ScInAl2O6 (P-3m1) by HSE06 -> mean atomic volume 11 Å³ per atom
Li₂GaBSe₄ (I4̄) by MACE-MPA-0 (machine-learned potential) -> mean atomic volume 21 Å³ per atom
Sc₃SbBi₂ (P3̄m1) by MACE-MPA-0 (machine-learned potential) -> mean atomic volume 27 Å³ per atom
Hf₂PdSb₃ (P4̄m2) by HSE06 -> mean atomic volume 22 Å³ per atom